Simulation summary

Q: What does transition-state theory on ωB97M-V//r²SCAN+rVV10 give for the reaction N-H* + HfCl4 → N-HfCl3* + HCl (first ligand exchange) on amorphous Si3N4 with 4.3 NH2 and 4.3 NH per nm² (1.16 nm² slab cell) (remark: r2SCAN+rVV10 missed its lab check on barriers; a lower path may exist; its edge-sharing tetrahedra may be unusually reactive; one patch of a glass that a learned potential made; the products lie above the transition state)?
A: The log10 of the rate constant in s⁻¹ from the adsorbed state at 100 °C is -2.0, the log10 of the rate constant in s⁻¹ from the adsorbed state at 200 °C is 1.3, the log10 of the rate constant in s⁻¹ from the adsorbed state at 300 °C is 3.5 and the log10 of the rate constant in s⁻¹ from the adsorbed state at 400 °C is 5.0.

Q: What does a collision-limit estimate on CCSD(T)//PBE0-D3(BJ) with Lindemann falloff give for the gas-phase reaction MoO2F → MoO2 + F (remark: not checked against measurements; a large T1 diagnostic)?
A: The common logarithm of an upper bound to k in s⁻¹ at 300 °C, N₂ bath gas at 100 Pa is -37.7.